AuAl [P2₁/m, no. 11], jump of one matrix aluminum atom into an adjacent vacant aluminum site, Al(2e, NN Au at 2.61 Å) → equivalent site, 2.99 Å hop, fractional displacement (0.16, -0.5, 0.36), cell angle β = 92°
functional: PBEsol
remark: not checked against measurements
energy barrier Eb: 0.65 eV

bare Ru(0001), (cyclopentadienyl)tris(dimethylamido)hafnium adsorbed on a full inhibitor layer of ethanethiol (bound by EtSH → C2H5S* + ½ H2; 6.3 per nm²), 1.57 nm² cell, gas at 10 Pa
functional: transition-state theory on r²SCAN+rVV10
remark: not checked against measurements; with estimated vibrations
log10 of the equilibrium fractional coverage of the molecular (non-dissociated) precursor state at 250 °C, ignoring its reactions: -9.1

oxygen vacancy near the a-SiO₂/a-InGaZnO₄ interface (model 2), 4.4 Å from interface 1 in a-SiO₂, coordinated by 2 Si
functional: HSE06
remark: one site in one model
M_tot (spin) for charge state +2: 0.00 Bohr magnetons
minimum silicon–silicon separation across the vacancy in the +2 charge state: 4.43 Å

the reaction CCHCHCHCC* → CHCHCHC* + C2* on Al-terminated RuAl(100)
functional: r²SCAN+rVV10//rev-vdW-DF2
remark: not checked against measurements
ΔrE for separately adsorbed species: 0.59 eV

amorphous SiO₂ after drying, with exposed, strained Si and a free OH coverage of 1.4 per nm², reaction RuO4 → RuO4* (with its Ru=O added across a bond of the surface's Si, which opens), at a gas pressure of 10 Pa, in a 1.45 nm² simulation cell
functional: transition-state theory on optB88-vdW//r²SCAN+rVV10
remark: r2SCAN+rVV10 missed its lab check on sticking probabilities; no saddle was found; one patch of a glass that a learned potential made; the slab has a lower form
log10 of the forward turnover frequency in s⁻¹ at 250 °C, neglecting the reverse reaction: 4.3

aqueous conversion of [Co(C2H2N3)(H2O)5]⁺ (octahedral, quartet, ligand bound by 1 ring N) to [Co(C2H2N3)(H2O)4]⁺ (trigonal bipyramidal, quartet, ligand bound by 1 ring N), balanced by liquid water; ligand, in any protonation state: 1,2,3-triazole
functional: LC-ωPBE-D3(BJ)/SMD//B3LYP-D4 with no outer waters
remark: not checked against measurements
standard ΔG at 25 °C: 7.5 kJ mol⁻¹

wurtzite gallium mononitride [P6₃mc, no. 186], B_Ga-V_Ga pair, N↑ − N↓ equivalent to 3 μB at q = 0 and 2 μB at q = -1, higher-lying local minimum at q = -1
functional: HISS
remark: the spin is unsure; such values missed their lab check
emission FWHM at 0 K for electron capture in charge state 0: 0.44 eV
PL FWHM (0 K, hole capture, initial charge -1): 0.41 eV

bare m-HfO₂(001) surface, surface Hf atom (bonded to 6 O; 0.9 Å below the adsorbate-free surface's top heavy atom) beside reacted SiMe3Cl (split into C3H9Si (on O) and Cl (on Hf)), 0.95 nm⁻² coverage
functional: r²SCAN ΔSCF on r²SCAN+rVV10 geometries
remark: its lab check passed, but had no case like this; the surface is metastable, as it has a lower form; other products may be lower; less sure for a transition metal in a compound
Hf 4f7/2 chemical shift referenced to the substrate's own Hf 4f7/2 line: 0.01 eV
initial-state part of BE(Hf 4f7/2) − BE(substrate Hf 4f7/2): -0.10 eV
Hf 4f7/2 final-state shift vs. the substrate line: 0.11 eV

O⁻ formation from gas-phase IrO₂(OH)₂⁻ by neutral loss of IrO(OH)₂
functional: ωB97M-V//ωB97X-D3(BJ)
remark: not checked against measurements; unsure, as CCSD(T) disagrees
0 K dissociation energy: 4.46 eV

gas-phase ion-pair dissociation e⁻ + SOCl₂ → SOCl⁺ + Cl⁻ + e⁻
functional: r²SCAN-D4//ωB97X-D3(BJ)
remark: not checked against measurements
thermodynamic threshold (T = 0 K): 8.28 eV

adsorbed Ru monomer on Mo(110) stretched biaxially by 3%
functional: r²SCAN+rVV10
remark: this method missed its lab check on metal adatoms
Eb of the adatom relative to the free atom (negative = bound): -6.275 eV

HfO₂ (polar orthorhombic, No. 29) doped with Sc and Nb on 3.12% and 3.12% of the cation sites respectively, zero pressure, single Hf₃₀ScNbO₆₄ SQS realization, uniform (no nucleation or domain walls) switching via Pbcm with through-plane O displacement past the cations
functional: r2SCAN
remark: not checked against measurements
polarization switching barrier: 177.7 meV per formula unit
relative energy of the reversed state (initial state = 0, dopants not redistributed): -0.1 meV per formula unit
half the switched polarization along c: 69.4 μC/cm²

gaseous NiHI, name: hydridoiodonickel
functional: r²SCAN-D4//ωB97X-D3(BJ)
remark: not checked against measurements; an electronic state is unsure
vertical ionization energy: 9.44 eV
adiabatic ionisation energy to the rearranged cation: 8.60 eV
EA_ad: 2.45 eV

AlHCl adsorbed on Al-terminated θ-CuAl2(001)
functional: rev-vdW-DF2
shortest Al(adsorbate)–Al(surface) bond length: 2.59 Å
shortest interfacial H–Al bond, adsorbate H to surface Al: 1.74 Å
Al-Cl bond length of the adsorbed species: 2.13 Å
Al-H bond length of the adsorbed species: 1.76 Å

2H-moly disulfide, Cuᵢ center, μi = μi(pure element) for every species
functional: rev-vdW-DF2 with HSE06 band edges
remark: a lower state may be missing; not checked against measurements
formation energy (EF = Eg/2): 1.00 eV
favoured charge state with the Fermi energy at the middle of the band gap: 1 e

adlayer of Cp on Si-terminated IrSi(011) (axes b < a < c), supercell area of 1.57 nm²
functional: rev-vdW-DF2
remark: at best metastable in rev-vdW-DF2; a forced packing, past saturation
electron work function at a surface coverage of 5.7 nm⁻²: 4.21 eV
average QTAIM (Bader) charge per adsorbate at 5.7 nm⁻²: -0.59 e

bare β-Si3N4(0001), Al atom (bonded to 3 C, and to N of the surface) of intact adsorbed AlMe3, coverage 0.67 per nm²
functional: r²SCAN on r²SCAN+rVV10 geometries
remark: the surface is metastable, as it has a lower form; at best metastable, as a reacted form is lower
Bader effective charge of aluminum in the ground state: 2.33 e
Bader atomic charge q(Al) in the core-hole final state, hole charge counted: 2.34 e
adsorbate's uptake of Bader electrons in response to core ionisation (overstates the charge transfer): 0.41

AlN(10-10), with one NH2 on each top Al and one H on each top N, after replacing 1.1 NH2 per nm² by Cl, reaction NH2(surface) + 1/2 Cl2(g) → Cl(surface) + 1/2 N2(g) + H2(g), 0.93 nm² cell
functional: HSE06//r²SCAN+rVV10
remark: not checked against measurements
average reaction energy from zero to this coverage: -0.91 eV

hexagonal La2O3 [P-3m1], Ti on La's site
functional: DD-RSH-CAM
remark: less sure for a partly filled d or f shell; r2SCAN misplaces the host's 4f levels; a charge may not be stable; an unsure finite-size correction; the host's gap may be too wide; this method missed its lab check
E(4-/5-) - E_VBM: 6.04 eV
E_CBM - E(4-/5-): 0.24 eV

clean C54-TiSi₂(001), surface Ti atom (bonded to H and 8 Si, and to C of the adsorbate; level with the adsorbate-free surface's top heavy atom; one of 2 alike) beside intact adsorbed GaEt3, 0.64 nm⁻² coverage
functional: PBEsol ΔSCF on r²SCAN+rVV10 geometries
remark: its lab check passed, but had no case like this; the thin slab distorts; the surface is metastable, as it has a lower form; at best metastable, as a reacted form is lower
Ti 2p3/2 chemical shift referenced to the substrate's own Ti 2p3/2 line: 0.45 eV

NiAl(110) slab, initially bare, with O surface coverage of 13.0 atoms per square nanometre, 0.92 nm² supercell
functional: r²SCAN+rVV10
remark: a rebuilt layer, which a real surface needn't reach; r2SCAN+rVV10's magnetism here may be an artefact
mean q_Bader of added O (bound to 3 Al, at least one of them > 0.6 Å above the O): -1.75 e
avg. O-Al bond length (added O bonded to 3 Al, ≥1 of them over 0.6 Å above it): 1.805 Å

interstitially incorporated Cu in amorphous ZrO₂, lowest-energy site per supercell, averaged over supercells
functional: HSE06 on r²SCAN geometries
remark: not checked against measurements; a learned potential made the glass
E(2+/+) - E_VBM: 2.56 eV

(011̄2) InF₃, top In atom (originally bonded to 6 F) carrying 2 I (the surface has 2 F fewer), 1.17 nm² supercell
functional: r²SCAN+rVV10
remark: a state may be metastable
atomic charge of In from Bader analysis: 1.92 e
total Bader charge of the ligands: -0.69 e
outward movement of the In atom: 0.14 Å
bond length from the In atom to its nearest bonded surface atom: 2.06 Å
remaining back-bond count of the In atom to the surface: 4

(2×1)-reconstructed Si(100) surface with each dimer atom capped by one H, Mo atom (in C10H24MoN3; bonded to 3 N, and to Si of the surface) of the adsorbed product of the step Si-H* + Mo(NtBu)2(NMe2)2 → Si-Mo(NtBu)2(NMe2)* + HNMe2, 0.85 nm⁻² coverage
functional: r²SCAN on r²SCAN+rVV10 geometries
remark: the product may have lower forms
Bader effective charge of molybdenum in the ground state: 1.88 e
Bader atomic charge q(Mo) in the core-hole final state, hole charge counted: 1.43 e
adsorbate's uptake of Bader electrons in response to core ionisation (overstates the charge transfer): 0.52

aqueous conversion of [Ni(C2H3O2)2(H2O)3] (distorted octahedral, triplet, ligand bound by 3 carboxyl O) to [Ni(C2H3O2)2(H2O)2] (octahedral, triplet, ligand bound by 4 carboxyl O), balanced by liquid water; ligand, in any protonation state: acetate
functional: ωB97M-V/SMD//B3LYP-D4 with no outer waters
remark: not checked against measurements
standard ΔG at 25 °C: 1.2 kJ mol⁻¹

gas-phase dissociative electron attachment e⁻ + SiMe2(nBu) → SiMe2⁻ + nBu
functional: B2GP-PLYP-D3(BJ)//ωB97X-D3(BJ)
remark: not checked against measurements
thermodynamic threshold (T = 0 K): 2.15 eV

4H-carborundum [P6₃mc, no. 186], Ca_Si center, 4H phase, silicon k position, q = -2, 1×10²⁶ defects/m³, orientation-averaged, no scattering by free electrons or holes
functional: r²SCAN + T-matrix and Boltzmann transport
remark: this method missed its lab check on dopants that give free carriers; the defect's scattering is probably a little low
phonon thermal conductivity kph at 300 K for a Casimir length of 20 nm: 24.9 W/m-K
phonon thermal conductivity kph at 300 K for a Casimir length of 100 nm: 52.1 W/m-K
phonon thermal conductivity kph at 300 K for a Casimir length of 1000 nm: 89.1 W/m-K

SiGe:Ga (F-43m, N_Ga = 8.7×10²⁰ cm⁻³, 3.7% of Si sites), chemically ordered alloy, periodic neutral impurities, r2SCAN lattice of the undoped host, spin-orbit coupling neglected
functional: TASK on r²SCAN geometries
remark: not checked against measurements
E_VBM − EF (pristine host, rigid bands, equal hole concentration): 0.364 eV
rigid-band DOS at EF of the host at the same p-type carrier concentration: 3.9e+21 per eV per cm³

monoclinic (P21/c) Hf0.5Zr0.5O2 with Ba on 9.38% of the cation sites and compensating vacancies on 4.69% of the O sites, stress-free, one quasi-random Zr15Hf14Ba3O61 cell
functional: LDA
mean static dielectric constant at fixed strain: 19.6
minimum principal value of the static relative permittivity tensor at fixed strain: 16.5
intermediate principal static dielectric constant (strain-clamped): 20.6
ε_max^S (static, largest principal value): 21.6

gaseous HfEt(NMe2)2, name: bis(dimethylamido)(ethyl)hafnium
functional: ωB97M-V//ωB97X-D3(BJ)
remark: not checked against measurements; more diffuse functions might bind the anion more
EA_ad: 0.18 eV
vertical photodetachment energy of the anion: 0.19 eV

monoclinic (P21/c) HfO2 with Si on 18.8% of the cation sites, stress-free, one quasi-random Hf26Si6O64 cell
functional: r²SCAN+rVV10
remark: the monoclinic phase is strongly distorted
CN_eff(Si): 4.9
mean bond length around Si: 1.758 Å
CN_eff(Hf): 6.2
mean bond length around Hf: 2.100 Å
CN_eff(O): 2.6
mean bond length around O: 1.982 Å

gas-phase dissociative electron attachment e⁻ + Hthd → (CH3)3CC(O)CHC(OH)C(CH2)(CH3)2 + H⁻, parent molecule: 2,2,6,6-tetramethyl-3,5-heptanedione (enol)
functional: ωB97M-V//ωB97X-D3(BJ)
remark: not checked against measurements
thermodynamic threshold (T = 0 K): 3.58 eV